Computed values

## pristine MgO (100) facet, surface Mg atom (bonded to 4 O, and to F of the adsorbate; 0.1 Å below the adsorbate-free surface's top heavy atom; one of 2 alike) beside the adsorbed product of the step WF6 → WF5* + F*, coverage 0.71 per nm²
HSE06 ΔSCF on r²SCAN+rVV10 geometries results
remark: its lab check passed, but had no case like this; its calibration, in a metal, may not carry over; the product may have lower forms
Mg 2p3/2 BE (vs. E_vac of the adsorbate-free surface, one-point calibration to experiment): 54.37 eV